Task: estimate the ωB97M-V//ωB97X-D3(BJ) result for gaseous Co(SiH3)(CO) (name: carbonyl(silyl)cobalt) (remark: spin-contaminated).
Answer: energy change of the cation on relaxation from the neutral geometry (with rearrangement) -1.20 eV

Task: estimate the ωB97M-V//ωB97X-D3(BJ) result for gaseous LaEt3 (name: triethyllanthanum).
Answer: positive-ion energy change on relaxing from the neutral's geometry -0.92 eV

Q: What does ωB97M-V//ωB97X-D3(BJ) give for gaseous SeCl(NHtBu) (name: (tert-butylamido)chloroselenium) (remark: the ion is at best metastable)?
A: The positive-ion energy change on relaxing from the neutral's geometry is -0.56 eV.

Task: estimate the ωB97M-V//ωB97X-D3(BJ) result for gaseous Sc(NMe2)3 (name: tris(dimethylamido)scandium).
Answer: positive-ion energy change on relaxing from the neutral's geometry -0.51 eV

Q: What does ωB97M-V//ωB97X-D3(BJ) give for gaseous CrO2(OH)(OtBu) (name: (tert-butoxo)(hydroxo)dioxochromium) (remark: the ion is at best metastable)?
A: The positive-ion energy change on relaxing from the neutral's geometry is -0.75 eV.

Q: What does ωB97M-V//ωB97X-D3(BJ) give for gaseous InCl2(hfac) (name: dichloro(hexafluoroacetylacetonato)indium)?
A: The positive-ion energy change on relaxing from the neutral's geometry is -0.67 eV and the ΔE$_{relax}$ (anion, neutral geometry → anion geometry) is -0.58 eV.

Task: estimate the ωB97M-V//ωB97X-D3(BJ) result for gaseous NbF4(NHtBu) (name: (tert-butylamido)tetrafluoroniobium) (remark: the ion is at best metastable).
Answer: positive-ion energy change on relaxing from the neutral's geometry -1.09 eV

Q: What does ωB97M-V//ωB97X-D3(BJ) give for gaseous Ni(vtms)(CO)3 (name: tricarbonyl(vinyltrimethylsilane)nickel)?
A: The positive-ion energy change on relaxing from the neutral's geometry is -0.51 eV.